With ωB97M-V//ωB97X-D3(BJ), we obtain for gaseous VO2 (name: vanadium dioxide) a V 3d component of the MO emptied upon vertical ionization of 73 %, an O 2p component of the MO emptied upon vertical ionization of 19 %, a V 4s component of the MO emptied upon vertical ionization of 6 % and a r_rms of the orbital vacated on vertical ionisation of 1.2 angstrom.